At the BLYP level, InGa4PSb4 in R3m, rhombohedral shows a mean density of states in a window of roughly ±0.2 eV centred on EF of 0.063 states/eV per atom.

At the BEEF-vdW level, the Zr2AuAg(110) surface in P4mm, tetragonal (film thickness 9.8 Å) shows a calculated VBM–CBM gap of 0.00 eV.

At the DD-PBE0 level, bismuth-site indium (In_Bi) in Bi2Ge3O9 in P6_3/m, hexagonal (sublattice concentration 1/4) shows a calculated largest gap near EF of 4.415 eV and a calculated occupied-unoccupied gap of 4.415 eV.

At the r2SCAN+rVV10 level, the Cs2CuMnCl6(100) surface in I4/mmm, tetragonal (film thickness 10.8 Å) shows a net magnetic moment μ of 0.40 μB/atom.

According to r2SCAN+rVV10, Y4ScAg5 in P4/mmm, tetragonal has an average volume per atom of 22.7 A^3/atom.

According to r2SCAN+D3(BJ)-ATM, the (010) surface of BaSrGe2 in Pmc21 (6.3 Å film) has an IP of 2.18 eV.

According to hybrid DFT (HSE06), Cr4ZnC2P in P-6m2 has a mean density of states in a window of roughly ±0.4 eV centred on EF of 0.497 states/eV per atom.

At the hybrid DFT (HSE06) level, the LaIrIn2(010) surface in Cmcm, orthorhombic (film thickness 10.2 Å) shows an electron work function of 3.17 eV.